Relaxed structures from a DFT study of one NO molecule in amorphous SiO2 with one OH group to six Si (modelled as Si36O75H6)

They can include metastable forms, forms that only their symmetry keeps from distorting, and reference structures, such as a clean host or a free molecule. Many lattices were held, and may come from another functional. Learned potentials proposed many of the starting structures, and made any amorphous part.

A cell of the film with one added NO (6 H, 1 N, 76 O and 36 Si atoms, net moment 1 μB), relaxed in r2SCAN+rVV10:
119
Lattice="11.7475 0.0264 -0.0917 0.0264 11.8436 -0.0586 -0.0916 -0.0584 12.0127" pbc="T T T"
Si 2.806 6.458 0.084
Si 5.596 10.464 0.112
O 9.131 10.756 0.276
Si 9.985 7.427 0.37
O 1.956 7.797 0.43
O 9.595 5.878 0.513
O 0.51 9.974 0.472
O 2.031 5.138 0.565
Si 9.508 0.437 0.655
O 4.27 6.687 0.745
O 11.125 0.482 0.832
Si 10.025 4.346 0.813
O 4.943 9.297 1.009
O 6.019 11.758 0.983
Si 2.721 1.566 1.125
O 1.966 0.156 1.335
Si 0.554 11.287 1.405
O 1.784 2.759 1.648
O 11.454 4.349 1.552
O 8.912 3.616 1.745
Si 1.311 4.291 1.724
Si 4.772 7.866 1.738
O 10.444 8.055 1.778
O 4.102 1.546 1.96
O 8.905 0.978 2.061
Si 5.599 1.002 2.179
O 6.646 2.234 2.171
O 6.203 7.465 2.393
Si 8.223 2.373 2.545
O 7.496 9.775 2.842
O 3.608 8.018 2.86
O 0.346 10.876 2.951
O 1.753 4.986 3.109
H 6.99 10.561 3.104
Si 10.184 7.788 3.343
Si 7.184 8.294 3.398
O 5.708 0.178 3.585
O 8.601 7.544 3.588
O 10.987 6.452 3.762
O 8.377 2.554 4.155
Si 3.268 8.783 4.232
O 10.776 9.035 4.166
Si 0.328 9.971 4.284
O 4.146 10.122 4.292
O 1.691 9.064 4.379
O 2.244 2.89 4.595
Si 1.906 4.474 4.624
O 6.955 4.615 4.717
O 6.437 8.34 4.83
Si 4.812 11.509 4.759
O 4.939 2.676 4.897
H 5.371 3.545 4.922
O 9.637 4.638 5.045
Si 10.901 5.607 5.135
O 3.526 0.617 5.15
Si 8.28 3.795 5.2
H 6.669 5.391 5.234
Si 3.482 2.214 5.392
O 0.5 4.697 5.414
O 3.143 5.192 5.364
H 3.251 6.16 5.422
O 3.869 7.821 5.435
O 0.166 10.909 5.583
Si 5.419 7.889 5.982
O 5.793 11.292 6.024
O 10.741 6.672 6.334
O 5.896 6.418 6.477
O 8.15 3.454 6.792
H 0.205 3.334 6.93
O 3.114 2.486 6.956
O 5.506 8.941 7.183
Si 0.04 10.758 7.19
Si 6.16 10.419 7.338
O 5.064 4.123 7.449
O 11.363 2.914 7.463
O 7.75 10.247 7.484
O 1.15 9.673 7.621
O 10.337 10.244 7.553
Si 5.712 5.544 7.848
Si 10.16 6.737 7.841
O 0.323 0.333 7.928
O 9.043 7.938 7.916
Si 3.664 3.557 8.015
Si 8.355 4.217 8.222
O 9.577 5.268 8.193
O 2.319 7.418 8.222
Si 9.032 9.55 8.183
O 2.651 4.806 8.27
O 7.104 5.209 8.546
Si 0.065 1.765 8.618
O 5.521 11.111 8.65
Si 1.979 8.906 8.75
O 4.704 6.365 8.796
O 11.391 7.061 8.816
Si 3.085 6.211 8.947
O 3.418 9.6 8.963
O 3.119 0.33 9.306
O 3.904 2.829 9.441
O 8.469 3.118 9.404
O 1.358 2.213 9.483
Si 4.137 10.934 9.476
O 10.605 1.631 9.584
H 11.222 7.175 9.77
O 8.963 9.833 9.78
Si 2.816 1.757 9.989
O 1.211 8.977 10.171
Si 9.499 2.414 10.441
O 2.793 6.254 10.511
O 4.393 10.864 11.061
Si 8.352 9.657 11.264
O 6.76 9.867 11.272
O 10.122 3.562 11.396
O 11.173 7.656 11.404
O 8.858 1.311 11.45
O 2.939 1.717 11.578
O 6.406 4.312 11.595
Si 0.75 8.594 11.657
N 5.366 3.848 11.842
O 8.625 8.146 11.779

A cell of the film with one added NO (6 H, 1 N, 76 O and 36 Si atoms, net moment 1 μB), relaxed in r2SCAN+rVV10:
119
Lattice="11.7475 0.0264 -0.0917 0.0264 11.8436 -0.0586 -0.0916 -0.0584 12.0127" pbc="T T T"
Si 2.781 6.458 0.084
Si 5.59 10.462 0.114
O 9.133 10.759 0.298
Si 9.973 7.422 0.356
O 1.935 7.8 0.429
O 9.584 5.87 0.454
O 0.492 9.98 0.466
O 2.006 5.136 0.559
Si 9.502 0.448 0.653
O 4.247 6.661 0.749
O 11.119 0.496 0.834
Si 10.015 4.342 0.768
O 4.941 9.257 0.96
O 5.979 11.752 0.997
Si 2.706 1.566 1.123
O 1.958 0.15 1.332
Si 0.543 11.291 1.401
O 11.428 4.352 1.533
O 1.749 2.75 1.633
O 8.887 3.62 1.683
Si 1.285 4.284 1.714
Si 4.775 7.847 1.721
O 10.438 8.013 1.777
O 4.08 1.563 1.962
O 8.891 0.991 2.058
O 6.621 2.246 2.111
Si 5.579 1.009 2.183
O 6.207 7.432 2.372
Si 8.188 2.397 2.502
O 7.385 9.714 2.72
O 3.625 8.028 2.852
O 0.325 10.881 2.947
O 1.727 4.967 3.103
H 7.677 10.485 3.224
Si 10.192 7.757 3.345
Si 7.184 8.253 3.379
O 5.694 0.265 3.615
O 8.611 7.526 3.617
O 11 6.43 3.773
O 8.335 2.604 4.106
O 10.788 9.017 4.147
Si 3.288 8.798 4.221
Si 0.335 9.962 4.272
O 4.165 10.137 4.29
O 1.708 9.077 4.358
O 2.25 2.875 4.586
Si 1.908 4.458 4.616
O 6.971 4.686 4.702
O 6.451 8.323 4.819
Si 4.838 11.52 4.765
O 4.934 2.697 4.941
H 5.306 3.592 4.944
N 8.735 11.477 4.94
O 9.656 4.612 5.055
Si 10.911 5.589 5.149
O 3.547 0.61 5.209
Si 8.264 3.82 5.181
O 3.155 5.186 5.333
H 6.673 5.431 5.254
Si 3.477 2.209 5.413
O 0.516 4.688 5.43
H 3.252 6.154 5.397
O 3.876 7.829 5.423
O 0.154 10.892 5.575
O 9.137 0.424 5.735
Si 5.424 7.889 5.973
O 5.841 11.281 6.016
O 10.74 6.66 6.342
O 5.886 6.419 6.485
O 8.116 3.459 6.77
H 0.217 3.334 6.935
O 3.078 2.501 6.966
O 5.511 8.939 7.176
Si 0.039 10.746 7.184
Si 6.169 10.412 7.344
O 11.365 2.906 7.451
O 5.043 4.128 7.456
O 7.757 10.229 7.516
O 1.16 9.672 7.609
O 10.347 10.215 7.563
O 0.32 0.324 7.911
Si 5.697 5.545 7.855
Si 10.163 6.712 7.852
O 9.055 7.92 7.949
Si 3.64 3.567 8.023
Si 8.332 4.206 8.207
O 9.564 5.245 8.183
O 2.315 7.426 8.218
Si 9.044 9.532 8.209
O 2.63 4.819 8.267
O 7.091 5.206 8.546
Si 0.055 1.752 8.607
O 5.517 11.114 8.642
Si 1.982 8.913 8.747
O 4.692 6.369 8.804
O 11.401 7.009 8.827
Si 3.072 6.218 8.95
O 3.42 9.604 8.963
O 3.118 0.335 9.302
O 3.874 2.843 9.449
O 8.446 3.102 9.387
O 1.333 2.194 9.496
Si 4.136 10.939 9.476
O 10.578 1.604 9.551
H 11.228 7.148 9.777
O 8.986 9.832 9.802
Si 2.801 1.756 9.99
O 1.203 8.985 10.164
Si 9.487 2.4 10.414
O 2.771 6.261 10.512
O 4.391 10.868 11.058
Si 8.351 9.668 11.279
O 6.765 9.899 11.267
O 8.851 1.308 11.441
O 10.128 3.549 11.357
O 11.155 7.672 11.391
O 2.934 1.717 11.579
Si 0.737 8.602 11.649
O 8.607 8.155 11.796

A cell of the film with one added NO (6 H, 1 N, 76 O and 36 Si atoms, net moment 1 μB), relaxed in r2SCAN+rVV10:
119
Lattice="11.7475 0.0264 -0.0917 0.0264 11.8436 -0.0586 -0.0916 -0.0584 12.0127" pbc="T T T"
Si 2.779 6.452 0.085
Si 5.585 10.448 0.128
O 9.134 10.763 0.296
Si 9.975 7.431 0.362
O 1.942 7.8 0.43
O 9.587 5.879 0.475
O 0.496 9.98 0.47
O 1.988 5.135 0.55
Si 9.506 0.451 0.652
O 11.122 0.497 0.833
Si 10.011 4.347 0.779
O 4.24 6.643 0.761
O 4.944 9.237 0.973
O 5.966 11.743 1.01
Si 2.715 1.567 1.13
O 1.962 0.152 1.323
Si 0.547 11.294 1.401
O 11.424 4.341 1.544
O 1.754 2.75 1.633
O 8.88 3.626 1.693
Si 1.282 4.282 1.714
Si 4.768 7.829 1.734
O 10.429 8.036 1.782
O 4.079 1.558 1.987
O 8.893 0.994 2.056
O 6.622 2.239 2.125
Si 5.578 1.003 2.198
O 6.197 7.407 2.389
Si 8.191 2.395 2.507
O 7.371 9.697 2.703
O 3.615 8.015 2.861
O 0.332 10.885 2.948
O 1.729 4.971 3.099
H 7.651 10.473 3.208
Si 10.189 7.77 3.349
Si 7.176 8.244 3.382
O 5.706 0.259 3.631
O 8.609 7.531 3.626
O 11 6.443 3.769
O 8.352 2.591 4.117
Si 3.28 8.799 4.223
O 10.784 9.028 4.157
Si 0.331 9.973 4.277
O 4.155 10.139 4.274
O 1.701 9.079 4.365
O 2.244 2.882 4.59
Si 1.909 4.467 4.613
O 6.974 4.675 4.692
O 8.917 11.417 4.692
O 6.447 8.334 4.823
Si 4.826 11.517 4.768
O 4.928 2.696 4.936
H 5.303 3.589 4.945
O 9.658 4.62 5.045
Si 10.913 5.599 5.144
O 3.534 0.612 5.196
Si 8.271 3.822 5.18
H 6.672 5.424 5.238
O 3.158 5.194 5.329
Si 3.471 2.21 5.41
O 0.518 4.701 5.427
H 3.253 6.162 5.397
O 3.873 7.84 5.433
O 0.162 10.906 5.579
N 8.882 0.302 5.661
Si 5.424 7.891 5.978
O 5.805 11.275 6.033
O 10.74 6.667 6.34
O 5.886 6.416 6.475
O 8.126 3.466 6.768
H 0.24 3.34 6.947
O 3.079 2.497 6.967
O 5.52 8.929 7.19
Si 0.04 10.761 7.187
O 5.044 4.128 7.447
Si 6.165 10.41 7.351
O 11.389 2.921 7.47
O 7.758 10.234 7.499
O 1.141 9.668 7.616
O 10.335 10.251 7.554
Si 5.698 5.544 7.847
O 0.337 0.332 7.924
Si 10.166 6.721 7.851
O 9.066 7.936 7.947
Si 3.644 3.566 8.02
Si 8.336 4.212 8.206
O 9.563 5.257 8.184
O 2.314 7.426 8.22
Si 9.043 9.548 8.205
O 2.632 4.817 8.266
O 7.09 5.207 8.542
Si 0.072 1.76 8.621
Si 1.977 8.913 8.747
O 5.529 11.101 8.664
O 4.693 6.368 8.796
O 11.404 7.014 8.828
Si 3.073 6.217 8.948
O 3.413 9.611 8.952
O 3.136 0.339 9.316
O 3.886 2.849 9.449
O 8.454 3.105 9.382
O 1.348 2.194 9.517
Si 4.14 10.932 9.486
O 10.592 1.617 9.562
H 11.231 7.147 9.779
O 8.975 9.848 9.798
Si 2.82 1.761 10.002
O 1.207 8.984 10.169
Si 9.491 2.408 10.417
O 2.78 6.258 10.512
O 4.382 10.842 11.07
Si 8.349 9.672 11.278
O 6.763 9.896 11.279
O 8.856 1.314 11.441
O 10.118 3.563 11.363
O 11.162 7.67 11.399
O 2.967 1.727 11.591
Si 0.742 8.602 11.653
O 8.614 8.158 11.786

A cell of the film with one added NO (6 H, 1 N, 76 O and 36 Si atoms, net moment 1 μB), relaxed in r2SCAN+rVV10:
119
Lattice="11.7475 0.0264 -0.0917 0.0264 11.8436 -0.0586 -0.0916 -0.0584 12.0127" pbc="T T T"
Si 2.795 6.483 0.072
Si 5.592 10.456 0.117
O 9.124 10.748 0.283
Si 9.991 7.413 0.356
O 1.956 7.827 0.424
O 0.494 9.993 0.442
O 2.019 5.163 0.549
O 9.6 5.862 0.479
Si 9.49 0.432 0.661
O 4.262 6.69 0.734
O 11.105 0.484 0.847
Si 10.032 4.334 0.802
O 4.936 9.294 1.018
O 6.008 11.753 0.986
Si 2.725 1.563 1.13
O 1.945 0.166 1.336
Si 0.539 11.288 1.401
O 11.457 4.359 1.542
O 1.799 2.778 1.617
O 8.91 3.612 1.73
Si 1.314 4.304 1.709
Si 4.772 7.858 1.737
O 10.454 8.026 1.77
O 4.089 1.53 1.992
O 8.876 0.972 2.064
O 6.628 2.24 2.143
Si 5.596 0.998 2.184
O 6.205 7.456 2.384
Si 8.203 2.38 2.533
O 7.502 9.764 2.838
O 3.617 8.003 2.869
O 0.34 10.834 2.937
O 1.76 4.995 3.095
H 7.004 10.552 3.106
Si 10.185 7.757 3.332
Si 7.187 8.282 3.39
O 5.723 0.182 3.593
O 8.601 7.524 3.574
N 11.302 1.901 3.68
O 10.978 6.417 3.753
O 8.327 2.559 4.145
Si 3.279 8.78 4.235
O 10.782 8.998 4.162
Si 0.329 9.938 4.277
O 4.146 10.127 4.282
O 1.7 9.047 4.38
O 2.279 2.906 4.571
Si 1.926 4.487 4.609
O 6.97 4.646 4.723
O 11.12 1.751 4.82
O 6.444 8.33 4.824
Si 4.818 11.509 4.76
O 4.959 2.677 4.929
H 5.369 3.556 4.936
O 9.657 4.592 5.051
Si 10.905 5.581 5.132
O 3.536 0.622 5.156
Si 8.273 3.792 5.202
O 3.159 5.21 5.349
H 6.683 5.411 5.255
Si 3.491 2.219 5.396
O 0.52 4.693 5.407
H 3.262 6.178 5.419
O 3.881 7.832 5.447
O 0.156 10.881 5.568
Si 5.434 7.887 5.986
O 5.794 11.285 6.026
O 10.736 6.65 6.326
O 5.904 6.415 6.484
O 8.136 3.45 6.796
O 3.087 2.496 6.952
H 0.253 3.391 7.014
O 5.536 8.935 7.189
Si 0.046 10.774 7.179
Si 6.177 10.419 7.34
O 5.04 4.127 7.446
O 11.399 2.984 7.543
O 7.77 10.262 7.478
O 1.171 9.707 7.615
O 10.355 10.259 7.573
Si 10.157 6.731 7.833
O 0.322 0.37 7.876
Si 5.699 5.54 7.851
O 9.059 7.949 7.905
Si 3.641 3.562 8.016
Si 8.339 4.213 8.226
O 9.55 5.276 8.191
O 2.308 7.428 8.2
Si 9.044 9.558 8.185
O 2.628 4.813 8.267
Si 0.066 1.768 8.638
O 7.081 5.194 8.56
Si 1.986 8.917 8.738
O 5.538 11.103 8.656
O 4.686 6.371 8.785
O 11.395 7.04 8.805
Si 3.067 6.222 8.935
O 3.432 9.592 8.957
O 3.138 0.326 9.302
O 3.878 2.837 9.441
O 8.466 3.118 9.411
O 1.343 2.163 9.55
Si 4.151 10.925 9.475
O 10.582 1.597 9.57
H 11.229 7.161 9.759
O 8.958 9.83 9.783
Si 2.826 1.741 10.005
O 1.207 8.984 10.153
Si 9.494 2.396 10.437
O 2.777 6.283 10.499
O 4.392 10.849 11.061
Si 8.35 9.65 11.268
O 6.758 9.855 11.282
O 10.137 3.533 11.393
O 11.177 7.657 11.389
O 8.844 1.302 11.451
O 2.997 1.696 11.591
Si 0.744 8.608 11.64
O 8.629 8.139 11.777

A cell of the film with one added NO (6 H, 1 N, 76 O and 36 Si atoms, net moment 1 μB), relaxed in r2SCAN+rVV10:
119
Lattice="11.7475 0.0264 -0.0917 0.0264 11.8436 -0.0586 -0.0916 -0.0584 12.0127" pbc="T T T"
Si 2.784 6.484 0.071
Si 5.591 10.449 0.116
O 9.123 10.743 0.279
Si 9.99 7.409 0.361
O 1.953 7.834 0.418
O 0.479 9.992 0.444
O 1.993 5.169 0.538
O 9.601 5.857 0.49
Si 9.478 0.429 0.662
O 4.249 6.683 0.741
Si 10.026 4.326 0.809
O 11.093 0.489 0.854
O 4.936 9.285 1.015
O 6.005 11.747 0.985
Si 2.726 1.56 1.126
O 1.936 0.168 1.322
Si 0.53 11.29 1.397
O 1.804 2.779 1.605
O 11.45 4.339 1.554
O 8.907 3.602 1.738
Si 1.308 4.301 1.704
Si 4.765 7.853 1.739
O 10.457 8.022 1.773
O 4.083 1.515 1.998
O 8.852 0.961 2.06
O 6.617 2.241 2.146
Si 5.593 0.991 2.183
O 6.198 7.449 2.388
Si 8.192 2.371 2.537
O 7.498 9.757 2.826
O 3.611 8.008 2.871
O 0.341 10.85 2.94
O 1.764 4.999 3.083
H 7.009 10.549 3.101
Si 10.185 7.753 3.336
Si 7.184 8.278 3.387
O 5.729 0.177 3.593
O 8.6 7.524 3.575
O 11.296 1.996 3.701
O 10.972 6.41 3.757
O 8.321 2.553 4.148
Si 3.278 8.785 4.237
O 10.786 8.997 4.161
Si 0.327 9.945 4.275
O 4.147 10.131 4.284
O 1.699 9.058 4.384
O 2.316 2.912 4.548
Si 1.942 4.486 4.595
O 6.996 4.667 4.715
N 11.219 1.736 4.835
O 6.444 8.333 4.823
Si 4.826 11.509 4.762
H 5.381 3.559 4.944
O 4.987 2.672 4.955
O 9.688 4.551 5.057
Si 10.918 5.567 5.132
O 3.548 0.626 5.161
Si 8.278 3.789 5.203
O 3.174 5.217 5.333
H 6.702 5.422 5.256
Si 3.508 2.224 5.396
O 0.54 4.689 5.399
H 3.266 6.184 5.414
O 3.88 7.837 5.448
O 0.149 10.897 5.563
Si 5.435 7.889 5.986
O 5.802 11.283 6.027
O 10.738 6.634 6.326
O 5.905 6.417 6.481
O 8.129 3.457 6.797
O 3.08 2.505 6.947
H 0.243 3.337 6.976
O 5.537 8.935 7.191
Si 0.042 10.784 7.177
Si 6.18 10.417 7.342
O 5.035 4.132 7.447
O 7.772 10.26 7.482
O 11.406 3.004 7.566
O 1.167 9.715 7.609
O 10.354 10.263 7.573
Si 10.158 6.725 7.833
O 0.319 0.379 7.875
Si 5.694 5.545 7.851
O 9.064 7.947 7.896
Si 3.633 3.569 8.014
Si 8.331 4.215 8.23
O 9.543 5.276 8.199
O 2.298 7.435 8.2
Si 9.047 9.555 8.185
O 2.622 4.82 8.265
Si 0.064 1.772 8.646
O 7.074 5.196 8.564
Si 1.978 8.925 8.735
O 5.54 11.101 8.657
O 4.68 6.38 8.78
O 11.394 7.037 8.806
Si 3.061 6.229 8.932
O 3.426 9.596 8.954
O 3.144 0.329 9.299
O 3.871 2.844 9.438
O 8.458 3.117 9.413
Si 4.151 10.925 9.474
O 10.578 1.6 9.574
O 1.34 2.155 9.565
H 11.226 7.156 9.759
O 8.961 9.816 9.784
Si 2.829 1.742 10.005
O 1.196 8.994 10.15
Si 9.485 2.395 10.44
O 2.776 6.287 10.497
O 4.391 10.842 11.059
Si 8.348 9.642 11.268
O 6.757 9.85 11.28
O 8.835 1.298 11.45
O 10.126 3.531 11.397
O 11.172 7.654 11.39
O 3.015 1.693 11.591
Si 0.736 8.611 11.636
O 8.626 8.132 11.784

A cell of the film with one added NO (6 H, 1 N, 76 O and 36 Si atoms, net moment 1 μB), relaxed in r2SCAN+rVV10:
119
Lattice="11.7475 0.0264 -0.0917 0.0264 11.8436 -0.0586 -0.0916 -0.0584 12.0127" pbc="T T T"
Si 2.805 6.517 0.051
Si 5.62 10.511 0.097
O 9.15 10.75 0.279
Si 9.982 7.418 0.365
O 1.924 7.828 0.409
O 0.505 10.011 0.431
O 9.597 5.864 0.484
O 2.122 5.178 0.609
O 4.287 6.818 0.636
Si 9.515 0.435 0.657
O 11.133 0.505 0.824
Si 10.052 4.34 0.796
O 6.072 11.806 0.95
O 4.949 9.395 1.042
Si 2.741 1.575 1.13
O 1.967 0.176 1.357
Si 0.555 11.302 1.395
O 11.497 4.381 1.496
O 1.826 2.788 1.643
Si 1.35 4.319 1.726
O 5.29 4.469 1.704
Si 4.781 7.933 1.702
O 8.964 3.602 1.755
O 10.473 8.019 1.774
O 4.128 1.544 1.955
O 8.926 0.964 2.073
Si 5.628 1.006 2.176
O 6.682 2.228 2.199
O 6.212 7.513 2.343
Si 8.262 2.364 2.559
N 4.686 4.657 2.68
O 3.609 8.025 2.824
O 7.534 9.791 2.876
O 0.332 10.858 2.929
O 1.725 5 3.135
H 7.006 10.569 3.119
Si 10.192 7.761 3.337
Si 7.195 8.298 3.38
O 5.713 0.157 3.567
O 8.604 7.528 3.556
O 10.982 6.424 3.775
O 8.411 2.542 4.17
Si 3.269 8.772 4.208
O 10.781 9.011 4.158
Si 0.324 9.959 4.267
O 4.156 10.105 4.29
O 1.695 9.063 4.358
O 2.257 2.876 4.58
Si 1.904 4.457 4.635
O 6.963 4.593 4.716
Si 4.823 11.494 4.749
O 6.441 8.303 4.809
O 4.951 2.652 4.93
H 5.369 3.526 4.983
O 3.536 0.6 5.149
O 9.634 4.631 5.083
Si 8.284 3.777 5.218
H 6.67 5.372 5.221
Si 10.906 5.587 5.153
Si 3.48 2.196 5.396
O 0.495 4.661 5.428
O 3.126 5.175 5.398
H 3.259 6.141 5.409
O 3.867 7.795 5.399
O 0.152 10.903 5.561
Si 5.414 7.868 5.958
O 5.818 11.278 6.002
O 10.761 6.656 6.35
O 5.882 6.401 6.471
O 8.13 3.433 6.807
H 0.207 3.344 6.947
O 3.089 2.476 6.954
O 5.495 8.93 7.152
Si 0.037 10.76 7.17
Si 6.166 10.4 7.32
O 5.039 4.114 7.449
O 11.364 2.93 7.483
O 7.753 10.215 7.49
O 1.169 9.694 7.594
O 10.345 10.232 7.551
Si 5.688 5.534 7.846
O 0.309 0.341 7.9
Si 10.17 6.71 7.853
O 9.068 7.922 7.933
Si 3.634 3.555 8.01
Si 8.329 4.207 8.231
O 9.555 5.252 8.192
O 2.309 7.431 8.186
Si 9.044 9.534 8.189
O 2.618 4.805 8.255
O 7.078 5.201 8.548
Si 0.047 1.758 8.62
O 5.517 11.101 8.622
Si 1.978 8.915 8.729
O 4.675 6.357 8.787
O 11.406 6.996 8.833
Si 3.052 6.214 8.922
O 3.419 9.593 8.979
O 3.116 0.33 9.29
O 3.865 2.838 9.441
O 8.441 3.118 9.423
O 1.326 2.179 9.518
Si 4.141 10.938 9.462
O 10.567 1.607 9.561
H 11.229 7.143 9.78
O 8.979 9.819 9.786
Si 2.802 1.747 9.991
O 1.181 8.985 10.135
Si 9.484 2.4 10.437
O 2.731 6.27 10.482
O 4.416 10.898 11.044
Si 8.362 9.654 11.269
O 6.772 9.877 11.266
O 10.13 3.541 11.385
O 11.148 7.681 11.382
O 8.847 1.305 11.458
O 2.957 1.703 11.58
Si 0.723 8.621 11.626
O 8.612 8.146 11.804

A cell of the film with one added NO (6 H, 1 N, 76 O and 36 Si atoms, net moment 1 μB), relaxed in r2SCAN+rVV10:
119
Lattice="11.7475 0.0264 -0.0917 0.0264 11.8436 -0.0586 -0.0916 -0.0584 12.0127" pbc="T T T"
Si 2.804 6.49 0.065
Si 5.614 10.481 0.102
O 9.136 10.748 0.278
Si 9.987 7.417 0.362
O 1.946 7.819 0.416
O 9.603 5.865 0.493
O 0.501 9.99 0.45
O 2.076 5.162 0.59
Si 9.508 0.433 0.651
O 4.281 6.755 0.685
O 11.125 0.492 0.822
Si 10.041 4.336 0.797
O 4.946 9.344 1.025
O 6.062 11.768 0.97
Si 2.737 1.571 1.124
O 1.963 0.169 1.321
Si 0.553 11.296 1.392
O 11.477 4.348 1.516
O 1.822 2.777 1.654
O 8.935 3.604 1.739
Si 1.333 4.304 1.727
N 5.291 4.446 1.696
Si 4.777 7.901 1.722
O 10.455 8.036 1.771
O 4.118 1.518 1.958
O 8.913 0.968 2.063
Si 5.62 0.987 2.178
O 6.662 2.223 2.179
O 6.204 7.487 2.375
Si 8.242 2.368 2.546
O 4.666 4.54 2.677
O 3.608 8.018 2.843
O 7.514 9.782 2.856
O 0.349 10.875 2.936
O 1.72 5.002 3.125
H 7.003 10.565 3.116
Si 10.189 7.777 3.337
Si 7.19 8.297 3.392
O 5.721 0.163 3.583
O 8.604 7.538 3.575
O 10.987 6.442 3.766
O 8.391 2.55 4.155
Si 3.269 8.779 4.22
O 10.781 9.03 4.151
Si 0.329 9.971 4.27
O 4.152 10.116 4.284
O 1.694 9.066 4.365
O 2.261 2.891 4.577
Si 1.902 4.471 4.628
O 6.959 4.606 4.715
O 6.441 8.329 4.823
Si 4.818 11.502 4.756
O 4.955 2.656 4.928
H 5.371 3.533 4.944
O 3.531 0.61 5.146
O 9.634 4.636 5.053
Si 10.903 5.598 5.14
Si 8.282 3.788 5.204
H 6.665 5.381 5.227
Si 3.483 2.207 5.391
O 0.494 4.676 5.423
O 3.129 5.194 5.379
H 3.247 6.161 5.418
O 3.87 7.816 5.421
O 0.162 10.91 5.568
Si 5.419 7.883 5.973
O 5.801 11.284 6.018
O 10.747 6.666 6.337
O 5.891 6.413 6.474
O 8.145 3.442 6.794
H 0.206 3.341 6.939
O 3.094 2.484 6.95
O 5.504 8.936 7.174
Si 0.043 10.762 7.176
Si 6.164 10.411 7.334
O 5.047 4.123 7.438
O 11.366 2.921 7.473
O 7.753 10.236 7.489
O 10.343 10.245 7.546
O 1.161 9.683 7.602
Si 5.7 5.539 7.844
Si 10.165 6.725 7.844
O 0.327 0.337 7.912
O 9.06 7.935 7.924
Si 3.645 3.561 8.005
Si 8.343 4.21 8.221
O 9.564 5.262 8.189
O 2.319 7.43 8.204
Si 9.042 9.547 8.184
O 2.631 4.811 8.255
O 7.09 5.2 8.543
Si 0.061 1.76 8.619
O 5.521 11.109 8.641
Si 1.98 8.916 8.738
O 4.69 6.36 8.791
O 11.402 7.026 8.818
Si 3.069 6.214 8.932
O 3.418 9.605 8.973
O 3.121 0.337 9.305
O 3.883 2.843 9.433
O 8.457 3.114 9.407
O 1.342 2.197 9.508
Si 4.141 10.942 9.473
O 10.587 1.61 9.567
H 11.231 7.156 9.77
O 8.978 9.832 9.781
Si 2.814 1.762 9.991
O 1.194 8.984 10.149
Si 9.492 2.4 10.431
O 2.76 6.258 10.494
O 4.409 10.885 11.056
Si 8.36 9.652 11.261
O 6.767 9.86 11.263
O 8.85 1.303 11.448
O 10.126 3.546 11.382
O 11.168 7.66 11.39
O 2.965 1.731 11.58
Si 0.737 8.608 11.638
O 8.625 8.14 11.779

A cell of the film with one added NO (6 H, 1 N, 76 O and 36 Si atoms, net moment 1 μB), relaxed in r2SCAN+rVV10:
119
Lattice="11.7475 0.0264 -0.0917 0.0264 11.8436 -0.0586 -0.0916 -0.0584 12.0127" pbc="T T T"
Si 2.899 6.544 0.115
Si 5.665 10.452 0.123
O 9.171 10.727 0.273
Si 10.071 7.413 0.389
O 2.106 7.93 0.393
O 0.534 10.012 0.453
O 9.662 5.871 0.561
Si 9.509 0.418 0.662
O 2.071 5.312 0.712
O 4.381 6.729 0.738
O 11.125 0.495 0.848
Si 10.056 4.333 0.88
O 6.106 11.768 0.953
Si 2.75 1.586 1.111
O 5.019 9.335 1.086
O 1.956 0.21 1.382
Si 0.562 11.307 1.413
O 1.914 2.845 1.641
O 11.51 4.326 1.568
O 8.958 3.626 1.845
Si 1.364 4.345 1.782
Si 4.861 7.881 1.768
O 10.489 8.061 1.8
O 4.155 1.524 1.899
O 8.91 0.965 2.068
Si 5.648 0.994 2.157
O 6.675 2.241 2.177
O 6.293 7.474 2.407
Si 8.246 2.359 2.583
O 3.684 7.98 2.884
O 7.591 9.781 2.895
O 0.359 10.853 2.947
H 7.059 10.56 3.121
O 1.746 4.999 3.2
Si 10.237 7.767 3.362
Si 7.256 8.297 3.429
O 5.736 0.162 3.561
O 8.659 7.528 3.626
O 11.027 6.419 3.769
O 8.38 2.506 4.2
Si 3.318 8.762 4.241
O 10.833 9.004 4.192
Si 0.375 9.95 4.279
O 4.185 10.107 4.288
O 1.74 9.045 4.359
O 2.23 2.887 4.646
Si 1.903 4.472 4.705
O 6.973 4.586 4.732
Si 4.835 11.505 4.738
O 4.941 2.684 4.84
O 6.479 8.335 4.843
H 5.4 3.538 4.891
O 9.657 4.603 5.035
O 3.545 0.615 5.105
Si 8.298 3.769 5.221
H 6.694 5.369 5.242
Si 10.899 5.596 5.154
Si 3.506 2.208 5.379
O 3.146 5.18 5.448
O 0.5 4.703 5.501
H 3.271 6.147 5.481
O 3.911 7.816 5.461
O 0.216 10.889 5.577
Si 5.468 7.879 5.997
O 5.797 11.306 6.021
O 10.676 6.688 6.318
O 5.941 6.403 6.484
O 8.182 3.464 6.82
H 0.151 3.289 6.928
O 3.193 2.455 6.955
O 5.569 8.938 7.189
Si 0.056 10.683 7.174
Si 6.187 10.432 7.329
O 11.322 2.85 7.459
O 5.125 4.104 7.479
O 10.367 10.108 7.495
O 7.783 10.314 7.469
O 1.22 9.649 7.592
Si 10.091 6.78 7.823
O 0.243 0.254 7.947
Si 5.754 5.538 7.861
O 8.906 7.918 7.863
Si 3.732 3.511 8.035
Si 8.391 4.224 8.249
O 9.612 5.284 8.228
Si 9.02 9.526 8.152
O 2.721 4.754 8.326
O 2.293 7.352 8.271
Si 0.048 1.702 8.605
O 7.141 5.217 8.576
Si 2.003 8.87 8.748
O 5.54 11.088 8.654
O 4.735 6.375 8.784
O 11.285 7.284 8.765
Si 3.127 6.178 8.981
O 3.47 9.508 8.979
O 3.121 0.227 9.316
O 1.411 2.119 9.363
O 3.957 2.731 9.434
O 8.505 3.112 9.418
Si 4.17 10.857 9.487
O 10.655 1.642 9.65
H 11.196 7.274 9.734
O 8.991 9.815 9.752
Si 2.841 1.677 9.954
O 0.304 4.843 10.085
O 1.211 9.015 10.149
Si 9.501 2.392 10.475
O 2.879 6.232 10.556
N 0.948 4.111 10.727
O 4.444 10.807 11.07
Si 8.409 9.627 11.249
O 6.813 9.81 11.287
O 8.842 1.261 11.442
O 2.907 1.676 11.547
O 10.057 3.519 11.479
O 11.29 7.618 11.453
O 8.73 8.121 11.745
Si 0.813 8.634 11.652
